Simulation summary

SnSSe (P21/m) / PBE+D3(BJ) / average interlayer distance d: 5.916 angstrom
Sn2S3Se (C2/m) / r2SCAN+D3(BJ) / average interlayer distance d: 6.067 angstrom
Hf2S3Se (Cm) / PBE+D3(BJ) / average interlayer distance d: 5.853 angstrom
Pt4SSe7 (Pm) / PBE+D3(BJ) / average interlayer distance d: 4.816 angstrom